| Compound | Space group | Case | Theory | ΔHf [eV/atom] |
|---|---|---|---|---|
| FeY2Li2S5 | P21/m | - | r2SCAN | -1.79 |
| Ti3OsIr | P4/mmm | - | r2SCAN | -0.78 |
| TaSn2YN4 | C2/c | - | r²SCAN+rVV10 | -0.68 |
| Mo2Sb3P2 | P1 | - | r²SCAN+rVV10 | -0.36 |
| MnRhZrO5 | P21/c | - | r²SCAN+U | -2.36 |
| Be2BaN2 | I4/mcm | - | r2SCAN | -1.15 |
| NiBi2O5 | P-1 | - | r²SCAN+U+rVV10 | -1.16 |
| CoSbF6 | P-1 | - | r²SCAN+U+rVV10 | -2.40 |
| BeAgLiSiS4 | Pc | - | r²SCANh | -0.97 |
| MoTa2N5 | P-1 | - | r2SCAN | -0.94 |
| Pt4Ge | I4/mmm | - | r2SCAN | -0.24 |
| ZnAg2SiO4 | Pc | no spin | r2SCAN | -1.60 |
| CeVO4 | P21/c | - | r2SCAN | -3.14 |
| Pd3TiSi3 | Pnma | - | r2SCAN | -0.48 |
| Mo2LaO6 | Pc | - | r²SCAN+U | -2.49 |
| Co2Mn3Ge5 | P21/m | - | r2SCAN | -0.10 |
| PtLiH3 | Cmcm | - | r2SCAN | -0.30 |
| Bi2Ta2O | P1 | - | r²SCAN+rVV10 | -0.82 |
| CuInAlTe4 | Pmma | - | r²SCAN+rVV10 | -0.32 |
| VPdSe4 | P-3m1 | - | r2SCAN | -0.55 |
| Mn2KF6 | Fm-3m | - | r²SCAN+U | -2.94 |
| InSi3N5 | Cc | - | r2SCAN | -0.88 |
| Ca10Cs5Br2Cl2F21 | C2 | - | r2SCAN | -3.71 |
| MgCaGe2 | C2/m | - | r2SCAN | -0.38 |
| AgNbLa2 | P-1 | - | r2SCAN | -0.08 |
| Nb2ZrO5 | P-1 | - | r2SCAN | -2.97 |
| SnNb | P63/mmc | - | r2SCAN | 0.25 |
| MoNbO2 | Pm | - | r2SCAN | -1.94 |
| RuCsO2 | I-42d | - | HSE06 | -0.84 |
| delafossite InCuO2 | R-3m | - | r2SCAN | -1.33 |
| MgLaAsS4 | C2 | - | r²SCAN+rVV10 | -1.44 |
| Cu4Fe2O5 | C2 | - | HSE06 | -0.99 |